Calculated properties

N bound to a monovacancy in Ta (elemental tantalum) (space group No. 229) (vacancies in thermal equilibrium, N$_{2}$ partial pressure of 1 bar, neglecting compound formation) was studied in PBEsol on rescaled r2SCAN geometries (remark: not checked against measurements), where its base-10 logarithm of the solid solubility of nitrogen at 100 °C in atoms per matrix atom equals -4.0, its base-10 logarithm of the solid solubility of nitrogen at 400 °C in atoms per matrix atom equals -3.6 and its base-10 logarithm of the solid solubility of nitrogen at 800 °C in atoms per matrix atom equals -3.4.